Computed values

formula; case; functional; remark; ¹⁷O quadrupolar coupling constant C_Q [MHz]
non-crystalline InGaZnO4 formed by cooling at 270 kelvin per picosecond; "O atom (bonded to 2 In and 1 Ga; 3.89 Å from the defect) at an O vacancy (charge +2; the missing O was bonded to 3 In and 1 Zn; nearest metals In at 1.8 Å, Zn at 2.2 Å, In at 2.4 Å, In at 2.6 Å and Zn at 3.3 Å)"; LAK on r2SCAN geometries; "such values missed their lab check; a learned potential made the glass; includes a lasting rearrangement of the glass"; 5.54